Calculated properties

Crystal; Symmetry; System; Theory; Frequency of the lowest Γ-point optical mode (negative values denote imaginary frequencies) [cm-1]; Direction-averaged optical dielectric constant; Polarization-averaged long-wavelength refractive index
Sc2InN3; Immm; -1.2% uniaxial strain along [100]; GGA-PBE; 133.2; 9.503; 3.083